Ag2ZnSiS3Se in Cm, No. 8 by DFT-HSE06 => softest optical mode frequency at q = 0 (negative if unstable) 48.95 cm-1
Zr2S in P63/mmc, +0.75% uniaxial strain along [0001] by DFT-r2SCAN => softest optical mode frequency at q = 0 (negative if unstable) 84.36 cm-1
MgWRh2 in P4/mmm, No. 123 by DFT-r2SCAN => softest optical mode frequency at q = 0 (negative if unstable) 135.6 cm-1
YScZn2 in Fm-3m by DFT-HSE06 => softest optical mode frequency at q = 0 (negative if unstable) 111.6 cm-1